Computed values

According to DFT (PBEsol), P42/nmc tetragonal HfO2, Gd on 6.25% of cation sites, compensating O vacancies on 1.56% of O sites (film constrained in plane to the (111) net of the polar phase, biaxially strained by -1%, own lowest-energy orientation, alloy modeled by one Hf30Gd2O63 SQS) (remark: not checked against measurements; the tetragonal cell is distorted, and is tetragonal only on average) has a shortest lattice parameter of the pseudocubic cell of 5.078 Å, an intermediate pseudo-cubic cell parameter of 5.103 Å and a longest cell edge in the pseudocubic setting of 5.148 Å. According to DFT (PBEsol), monoclinic (P21/c) ZrO2 with Er on 6.25% of the cation sites and compensating vacancies on 1.56% of the O sites (clamped to the polar phase's (001) plane at 0% biaxial strain, in its own lowest orientation, one quasi-random Zr30Er2O63 cell) (remark: not checked against measurements) has a shortest lattice parameter of the pseudocubic cell of 5.064 Å, an intermediate pseudo-cubic cell parameter of 5.265 Å and a longest cell edge in the pseudocubic setting of 5.311 Å. At the DFT (PBEsol) level, polar orthorhombic (Pca21) HfO2 (in-plane lattice fixed to the polar phase's (101) plane at -1% biaxial strain, most stable orientation of this phase) (remark: not checked against measurements) shows a shortest lattice parameter of the pseudocubic cell of 4.968 Å, an intermediate pseudo-cubic cell parameter of 5.038 Å and a longest cell edge in the pseudocubic setting of 5.227 Å. According to DFT (PBEsol), P42/nmc tetragonal HfO2, Be on 3.12% of cation sites, compensating O vacancies on 1.56% of O sites (film constrained in plane to the (001) net of the polar phase, biaxially strained by -2%, own lowest-energy orientation, alloy modeled by one Hf31BeO63 SQS) (remark: not checked against measurements; the tetragonal cell is distorted, and is tetragonal only on average) has a shortest lattice parameter of the pseudocubic cell of 4.932 Å, an intermediate pseudo-cubic cell parameter of 5.103 Å and a longest cell edge in the pseudocubic setting of 5.125 Å. According to r2SCAN+rVV10, monoclinic (P21/c) ZrO2 with La on 6.25% of the cation sites and compensating vacancies on 1.56% of the O sites, with the dopants filling adjacent cation planes in turn, normal to the polar phase's c axis (stress-free, Zr30La2O63 cell) (remark: not checked against measurements) has a shortest lattice parameter of the pseudocubic cell of 5.170 Å, an intermediate pseudo-cubic cell parameter of 5.260 Å and a longest cell edge in the pseudocubic setting of 5.311 Å. According to DFT (PBEsol), HfO2 with the monoclinic P21/c structure and 6.25% cationic substitution by Ti (fully relaxed, single Hf30Ti2O64 SQS) (remark: not checked against measurements) has a shortest lattice parameter of the pseudocubic cell of 5.080 Å, an intermediate pseudo-cubic cell parameter of 5.158 Å and a longest cell edge in the pseudocubic setting of 5.261 Å. At the r2SCAN meta-GGA level, antipolar orthorhombic (Pbca) ZrO2 with Ba on 6.25% of the cation sites and compensating vacancies on 3.12% of the O sites (stress-free, one quasi-random Zr30Ba2O62 cell) (remark: not checked against measurements) shows a shortest lattice parameter of the pseudocubic cell of 5.049 Å, an intermediate pseudo-cubic cell parameter of 5.166 Å and a longest cell edge in the pseudocubic setting of 5.316 Å. According to DFT-LDA, P42/nmc tetragonal ZrO2, Y on 18.8% of cation sites, compensating O vacancies on 4.69% of O sites (fully relaxed, single Zr26Y6O61 SQS) (remark: nearer to cubic than to tetragonal) has a shortest lattice parameter of the pseudocubic cell of 5.081 Å, an intermediate pseudo-cubic cell parameter of 5.084 Å and a longest cell edge in the pseudocubic setting of 5.085 Å. According to r2SCAN+rVV10, Hf0.5Zr0.5O2:Be (3.12 cat%) in the monoclinic P21/c phase with compensating V_O on 1.56% of sites (film constrained in plane to the (111) net of the polar phase, biaxially strained by -2%, own lowest-energy orientation, alloy modeled by one Zr16Hf15BeO63 SQS) (remark: not checked against measurements; the monoclinic phase is strongly distorted) has a shortest lattice parameter of the pseudocubic cell of 5.064 Å, an intermediate pseudo-cubic cell parameter of 5.132 Å and a longest cell edge in the pseudocubic setting of 5.319 Å. According to r2SCAN+rVV10, HfO2:Lu (6.25 cat%) in the monoclinic P21/c phase with compensating V_O on 1.56% of sites (fully relaxed, single Hf30Lu2O63 SQS) (remark: not checked against measurements) has a shortest lattice parameter of the pseudocubic cell of 5.108 Å, an intermediate pseudo-cubic cell parameter of 5.191 Å and a longest cell edge in the pseudocubic setting of 5.273 Å. At the DFT (PBEsol) level, monoclinic (P21/c) ZrO2 with S on 3.12% of the anion sites (supercell of Zr32O62S2, σij = 0 for all components) (remark: not checked against measurements) shows a shortest lattice parameter of the pseudocubic cell of 5.139 Å, an intermediate pseudo-cubic cell parameter of 5.247 Å and a longest cell edge in the pseudocubic setting of 5.271 Å. According to DFT (PBEsol), the P21/c monoclinic phase of HfO2 with La dopants on 6.25% of cation sites and Ta co-dopants on 6.25% (film constrained in plane to the (001) net of the polar phase, biaxially strained by +2%, own lowest-energy orientation, alloy modeled by one Hf28La2Ta2O64 SQS) (remark: not checked against measurements) has a shortest lattice parameter of the pseudocubic cell of 5.147 Å, an intermediate pseudo-cubic cell parameter of 5.158 Å and a longest cell edge in the pseudocubic setting of 5.356 Å. According to DFT (PBEsol), tetragonal P42/nmc Hf0.5Zr0.5O2 with Gd substituting 3.12% of the cation sites and F substituting 1.56% of the anion sites (fully relaxed, single Zr16Hf15GdO63F SQS) (remark: not checked against measurements) has a shortest lattice parameter of the pseudocubic cell of 5.070 Å, an intermediate pseudo-cubic cell parameter of 5.072 Å and a longest cell edge in the pseudocubic setting of 5.185 Å. According to DFT-LDA, P42/nmc tetragonal HfO2 containing 6.25% lutetium and 6.25% tantalum on the metal sites (fully relaxed, single Hf28Lu2Ta2O64 SQS) (remark: not checked against measurements; the tetragonal cell is distorted, and is tetragonal only on average) has a shortest lattice parameter of the pseudocubic cell of 5.007 Å, an intermediate pseudo-cubic cell parameter of 5.021 Å and a longest cell edge in the pseudocubic setting of 5.098 Å. At the r2SCAN+rVV10 level, Mg:ZrO2 in the antipolar Pbca phase, 3.12 cation% Mg, with compensating V_O on 1.56% of O sites (film constrained in plane to the (111) net of the polar phase, biaxially strained by -3%, own lowest-energy orientation, alloy modeled by one Zr31MgO63 SQS) (remark: not checked against measurements) shows a shortest lattice parameter of the pseudocubic cell of 4.989 Å, an intermediate pseudo-cubic cell parameter of 5.046 Å and a longest cell edge in the pseudocubic setting of 5.195 Å. According to DFT (PBEsol), t-phase (P42/nmc) ZrO2 with Al and Sc dopants on 6.25% and 6.25% of the cation sites and compensating vacancies on 3.12% of the O sublattice (fully relaxed, single Zr28Al2Sc2O62 SQS) (remark: not checked against measurements; the tetragonal cell is distorted, and is tetragonal only on average) has a shortest lattice parameter of the pseudocubic cell of 5.065 Å, an intermediate pseudo-cubic cell parameter of 5.072 Å and a longest cell edge in the pseudocubic setting of 5.139 Å. According to HSE06 hybrid DFT, monoclinic (P21/c) HfO2 with Y on 12.5% of the cation sites and compensating vacancies on 3.12% of the O sites, with the dopants filling adjacent cation planes in turn, normal to the polar phase's a axis (stress-free, Hf28Y4O62 cell) (remark: not checked against measurements) has a shortest lattice parameter of the pseudocubic cell of 5.174 Å, an intermediate pseudo-cubic cell parameter of 5.190 Å and a longest cell edge in the pseudocubic setting of 5.336 Å. According to DFT (PBEsol), Y:ZrO2 in the antipolar Pbca phase, 6.25 cation% Y, with compensating V_O on 1.56% of O sites (film constrained in plane to the (111) net of the polar phase, biaxially strained by -2%, own lowest-energy orientation, alloy modeled by one Zr30Y2O63 SQS) (remark: not checked against measurements) has a shortest lattice parameter of the pseudocubic cell of 5.005 Å, an intermediate pseudo-cubic cell parameter of 5.067 Å and a longest cell edge in the pseudocubic setting of 5.219 Å. At the r2SCAN meta-GGA level, tetragonal (P42/nmc) ZrO2 with Gd on 3.12% of the cation sites and F on 1.56% of the anion sites (stress-free, one quasi-random Zr31GdO63F cell) (remark: not checked against measurements) shows a shortest lattice parameter of the pseudocubic cell of 5.106 Å, an intermediate pseudo-cubic cell parameter of 5.106 Å and a longest cell edge in the pseudocubic setting of 5.239 Å. At the DFT (PBEsol) level, strontium-doped HfO2 in the polar Pca2_1 phase, Sr on 3.12% of cation sites with compensating V_O on 1.56% of O sites (film constrained in plane to the (111) net of the polar phase, biaxially strained by 0%, own lowest-energy orientation, alloy modeled by one Hf31SrO63 SQS) (remark: not checked against measurements) shows a shortest lattice parameter of the pseudocubic cell of 5.024 Å, an intermediate pseudo-cubic cell parameter of 5.065 Å and a longest cell edge in the pseudocubic setting of 5.240 Å. According to DFT (PBEsol), Pbca Hf0.5Zr0.5O2 with 6.25% Sn cation-site substitution and 3.12% uncompensated O-site vacancies (fully relaxed, single Hf15Zr15Sn2O62 SQS) (remark: not checked against measurements) has a shortest lattice parameter of the pseudocubic cell of 4.989 Å, an intermediate pseudo-cubic cell parameter of 5.085 Å and a longest cell edge in the pseudocubic setting of 5.243 Å. At the r2SCAN meta-GGA level, P42/nmc tetragonal Hf0.5Zr0.5O2 containing 6.25% yttrium and 6.25% tantalum on the metal sites (fully relaxed, single Hf14Zr14Y2Ta2O64 SQS) (remark: not checked against measurements) shows a shortest lattice parameter of the pseudocubic cell of 5.088 Å, an intermediate pseudo-cubic cell parameter of 5.093 Å and a longest cell edge in the pseudocubic setting of 5.228 Å. At the r2SCAN meta-GGA level, P42/nmc tetragonal HfO2 containing 3.12% gadolinium and 3.12% niobium on the metal sites (fully relaxed, single Hf30GdNbO64 SQS) (remark: not checked against measurements) shows a shortest lattice parameter of the pseudocubic cell of 5.068 Å, an intermediate pseudo-cubic cell parameter of 5.074 Å and a longest cell edge in the pseudocubic setting of 5.217 Å. According to r2SCAN meta-GGA, barium-doped ZrO2 in the polar Pca2_1 phase, Ba on 3.12% of cation sites with compensating V_O on 1.56% of O sites (film constrained in plane to the (111) net of the polar phase, biaxially strained by 0%, own lowest-energy orientation, alloy modeled by one Zr31BaO63 SQS) (remark: not checked against measurements) has a shortest lattice parameter of the pseudocubic cell of 5.075 Å, an intermediate pseudo-cubic cell parameter of 5.122 Å and a longest cell edge in the pseudocubic setting of 5.307 Å.